bare RuAl(110) slab, recoil ejection of Ru from the surface, kick along the outward normal to the Ru atom, which has 4 Ru-Ru and 6 Ru-Al bonds to the surface and is outermost, 1.00 nm² cell at 0 K, one trajectory after a recoil of 7.863 eV by r²SCAN molecular dynamics => magnetic moment from the spin density inside the Ru's atomic spheres at a simulation time of 153.13 fs 3.18 Bohr magnetons, magnetic moment from the spin density inside the Ru's atomic spheres at a simulation time of 203.77 fs 3.26 Bohr magnetons